Computed values

Crystal & Case & Theory & Remark & Result \\
\hline
clean Cu(111) & reaction Ru(EtCp)2 → C14H17Ru* + H* (by C-H scission; Ru(EtCp)2 = bis(ethylcyclopentadienyl)ruthenium) at a full inhibitor layer of thiophene (bound by thiophene → C4H3S* + ½ H2; 4.7 per nm²), 1.48 nm² supercell & r2SCAN+rVV10 & an unconfirmed saddle; the inhibitors move aside, over an unknown barrier & Bader charge on the reacting Cu atom in the transition state 0.20 e; Bader charge on the reacting C atom in the transition state -0.17 e; Bader charge on the reacting H atom in the transition state -0.14 e \\
bare TiN(100) & tricarbonyl(trimethylenemethane)ruthenium adsorbed on a full inhibitor layer of pentanenitrile (bound by BuCN → C5H8N* + ½ H2; 2.8 per nm²), less one molecule per cell,, 1.78 nm² cell & optB88-vdW//r2SCAN+rVV10 & not checked against measurements & adsorption energy of the intact molecule, negative when bound -1.26 eV \\
a-HfO$_2$ (6.7 OH/nm²) & reaction O-H* + Hf(NMe2)4 → O-Hf(NMe2)3* + HNMe2 (Hf(NMe2)4 = tetrakis(dimethylamido)hafnium) at a full inhibitor layer of benzotriazole (bound by benzotriazole + OH* → C6H4N3* + H2O; 4.2 per nm²), 1.19 nm² supercell & optB88-vdW//r2SCAN+rVV10 & not checked against measurements; a higher saddle may lie on the way; a surface atom is drawn up, over an unknown barrier; an unconfirmed saddle; one patch of a glass that a learned potential made & ΔE$_{TS}$ (vs. separated reactants) 2.12 eV; activation energy from the adsorbed state 3.20 eV; TS energy on the inhibited surface relative to that on the uninhibited surface, each at its best site 4.13 eV \\
clean Mo(110) & reaction MoO2Cl2 → MoO2Cl* + Cl* at a full inhibitor layer of (dimethylamino)dimethyl(octyl)silane (bound by SiMe2(nOct)(NMe2) → SiC12H28N* + ½ H2; 2.6 per nm²), A = 1.54 nm², P = 10 Pa & transition-state theory on r2SCAN+rVV10 & not checked against measurements; from a constrained structure, not a true saddle; the adsorbed precursor is ionized, so this holds only at about one per cell; the inhibitors move aside, over an unknown barrier; the top may be a constrained point on the way into the layer; with estimated vibrations & log10 of the prefactor of the reaction from the adsorbed state in s⁻¹ at 400 °C 12.2; common logarithm of the forward reaction rate coefficient (per second, from the adsorbed state) at 400 °C 0.6 \\
a-TiO$_2$ (4.1 OH/nm²) & reaction Mo(C6H6)2 → Mo(C6H6)* + C6H6, 1.46 nm² supercell & r2SCAN+rVV10 & this method missed its lab check on barriers; a lower path may exist; a spin crossing wasn't calculated; a structure isn't fully relaxed; one patch of a glass that a learned potential made; the saddle covers only part of the step; the saddle may be that of another motion & ΔE$_{TS}$ (vs. separated reactants) -0.26 eV \\
a-SiO$_2$ (4.1 OH/nm²) & reaction O-[C3H9Si]* + Ni(dmap)2 → O-Ni(dmap)* + [C3H9Si]dmap (Ni(dmap)2 = bis(1-dimethylamino-2-propoxo)nickel) at a full inhibitor layer of (dimethylamino)trimethylsilane (bound by SiMe3(NMe2) + H* → SiC3H9* + C2H7N; 2.8 per nm²), 1.45 nm² supercell & ωB97M-V//r2SCAN+rVV10 & not checked against measurements; one patch of a glass that a learned potential made; the slab has a lower form & reaction energy from the separated reactants to the adsorbed products 0.92 eV; reaction energy to the fully separated products, referenced to the separated reactants 0.51 eV \\
a-Si$_3$N$_4$ surface bearing 4.3 NH$_2$ groups and 4.3 NH groups per nm² & reaction N-H* + Ru(tmm)(CO)3 → N-Ru(CO)3(tmm·H)* (Ru(tmm)(CO)3 = tricarbonyl(trimethylenemethane)ruthenium) at a full inhibitor layer of 1,2-ethanedithiol (bound by ethanedithiol + NH2* → C2H5S2* + NH3; 3.4 per nm²), less one molecule per cell,, 1.16 nm² supercell & optB88-vdW//r2SCAN+rVV10 & not checked against measurements; its edge-sharing tetrahedra may be unusually reactive; one patch of a glass that a learned potential made; the reference layer relaxed to a lower form; the slab has a lower form & reaction energy from the separated reactants to the adsorbed products 0.08 eV \\
non-crystalline RuO$_2$ skin on Ru(0001) carrying 3.8 OH groups per nm² (native oxide of ruthenium, modelled) & HfCl4 adsorbed on a full inhibitor layer of 3-hexyne (bound by hexyne → C6H10*; 0.6 per nm²), A = 1.57 nm², P = 10 Pa & transition-state theory on r2SCAN+rVV10 & not checked against measurements; one patch of a glass that a learned potential made; with estimated vibrations & log10 of the equilibrium fractional coverage by the intact molecule at 250 °C, ignoring reactions 0.0 \\
a-Al$_2$O$_3$ (7.2 OH/nm²) & reaction [C7H5O2]* + MoCl5 → Cl* + [C7H5O2]MoCl4* at a full inhibitor layer of benzoic acid (bound by PhCOOH + OH* → C7H5O2* + H2O; 4.5 per nm²), 1.11 nm² supercell & HSE06-D3(BJ)//r2SCAN+rVV10 & not checked against measurements; from a constrained structure, not a true saddle; its electronic state is in doubt; one patch of a glass that a learned potential made; the slab has a lower form & activation energy from the adsorbed state 3.94 eV \\
bare W(110) & reaction MoCl5 → MoCl5* (between the inhibitors) at a full inhibitor layer of 1-octanethiol (bound by OctSH → C8H17S* + ½ H2; 6.1 per nm²), less one molecule per cell,, 1.48 nm² cell & optB88-vdW//r2SCAN+rVV10 & not checked against measurements; the inhibitors move aside, over an unknown barrier; the top may be a constrained point on the way into the layer & ΔE$_{TS}$ (vs. separated reactants) -0.55 eV \\
Cu2O(100) with 5.6 bridging OH per nm² (a model of copper's native oxide), carrying the product of O-H* + MoO2(acac)2 → O-MoO2(acac)* + Hacac & H2 adsorbed, 1.43 nm² cell & rev-vdW-DF2//r2SCAN+rVV10 & not checked against measurements; the precursor's own reaction is doubtful & adsorption energy of the intact molecule, negative when bound -0.09 eV \\
clean Ru(0001) & (2,4-dimethylpentadienyl)(ethylcyclopentadienyl)ruthenium adsorbed on a full inhibitor layer of ethanol (bound by EtOH → C2H5O* + ½ H2; 5.7 per nm²), 1.57 nm² supercell & r2SCAN+rVV10 & - & minimum molecule–inhibitor H–H distance 2.19 Å; height of the precursor Ru atom above the topmost heavy atom of the undisturbed layer 3.2 Å; sum of the Bader net atomic charges over the adsorbed molecule 0.00 e \\
bare TaN(100), cubic phase, distorted & reaction HfCl4 → HfCl3* + Cl* at a full inhibitor layer of acetic acid (bound by AcOH → C2H3O2* + ½ H2; 5.2 per nm²), 1.54 nm² supercell & r2SCAN+rVV10 & not checked against measurements; its electronic state is in doubt; the ideal slab's distortion is peculiar to this cell & activation energy from the adsorbed state 1.59 eV \\